BEEF-vdW gives Cu_Au in hexagonal SrAu3Ag2 [P6/mmm, hexagonal] (substitution level 1/18) a DOS within ~0.4 eV of E_F of 0.385 states/eV per atom.

DFT-LDA gives a neutral Al vacancy (next to 4 Al and 10 Mo) in Mo4Al3 [I4/mmm] (35-atom cell) a DOS within ~0.4 eV of E_F of 0.570 states/eV per atom.

GAM gives Cd_Pd in cubic V2Pd [Fd-3m, cubic] (substitution level 1/8) a DOS within ~0.4 eV of E_F of 1.064 states/eV per atom.

r2SCAN+D3(BJ)-ATM predicts that YScSe2 [R-3m] has a DOS within ~0.4 eV of E_F of 0.536 states/eV per atom.